Calculated properties

crystal; symmetry; case; method; result
zinc chloroborate; R3c; -; r2SCAN; "strongest Raman line 171 cm-1; strongest Raman line percent of area 25; strongest Raman line efficiency 17 ×10⁻⁹ per cm per sr; total Raman efficiency 68 ×10⁻⁹ per cm per sr; mean electronic permittivity 3.09"
delafossite silver aluminate; R-3m; -; r2SCAN; "band edge's slope at 300 K (conduction edge at a fixed lattice) -0.23 meV/K; band edge's zero point shift (conduction edge at a fixed lattice) -109 meV; band edge's shift at 300 K (conduction edge at a fixed lattice) -154 meV"
Ba3MgGeN4; Pnna; 300 K; r2SCAN; "cubic forces at classical thermal displacements percent of harmonic 17; four phonon percent of heat carrying phonons scattering 5; tunnelling percent of conductivity 14"
Bi2ScCrO6; P21/c; -; r²SCAN+U and HSE06; static permittivity 83.3